DFT results

According to r2SCAN meta-GGA, B3 Nb4 Sn1 (P63/mmc, hexagonal) has a field gradient Vzz (Sn) of -26.3 ×10²¹ V/m² and a field gradient's asymmetry (Sn) of 0.00.